DFT results

Q: What does r²SCAN give for Y6Mg23Ga (space group Fm-3m, No. 225)?
A: The spectral position of the reflectivity minimum is 690 nm and the reflectance at the local minimum of the reflection spectrum is 63 %.

Q: What does r²SCAN give for Rh4CuZn3 (space group I4/mmm, No. 139)?
A: The spectral position of the reflectivity minimum is 600 nm and the reflectance at the local minimum of the reflection spectrum is 48 %.

Q: What does r²SCAN give for Y4PtAsSe2 (space group P2/m, No. 10)?
A: The spectral position of the reflectivity minimum is 670 nm and the reflectance at the local minimum of the reflection spectrum is 17 %.

Task: estimate the r²SCAN result for ErSi (space group Pnma).
Answer: spectral position of the reflectivity minimum 600 nm and reflectance at the local minimum of the reflection spectrum 41 %

Q: What does r²SCAN give for Sc2Ir3Ge (space group R-3m, No. 166)?
A: The spectral position of the reflectivity minimum is 600 nm and the reflectance at the local minimum of the reflection spectrum is 55 %.

Task: estimate the r²SCAN result for Y2InGa (space group P4/mmm, No. 123).
Answer: spectral position of the reflectivity minimum 530 nm and reflectance at the local minimum of the reflection spectrum 54 %

Task: estimate the r²SCAN result for BiPtSe (space group P3m1).
Answer: spectral position of the reflectivity minimum 570 nm and reflectance at the local minimum of the reflection spectrum 51 %

Task: estimate the r²SCAN result for La2Ir3CuSb4 (space group P-4m2, No. 115).
Answer: spectral position of the reflectivity minimum 560 nm and reflectance at the local minimum of the reflection spectrum 38 %

Q: What does r2SCAN+rVV10 give for ZnIn2Bi (space group R3m)?
A: The spectral position of the reflectivity minimum is 460 nm and the reflectance at the local minimum of the reflection spectrum is 69 %.

Q: What does r²SCAN give for SrLa2YS4 (space group P2/m, No. 10)?
A: The spectral position of the reflectivity minimum is 410 nm and the reflectance at the local minimum of the reflection spectrum is 5 %.

Task: estimate the r²SCAN result for Y3NiGa2Al3 (space group P-62m, No. 189).
Answer: spectral position of the reflectivity minimum 430 nm and reflectance at the local minimum of the reflection spectrum 46 %

Task: estimate the r²SCAN result for LaMg2Au4Zn (space group R-3m, No. 166).
Answer: spectral position of the reflectivity minimum 550 nm and reflectance at the local minimum of the reflection spectrum 62 %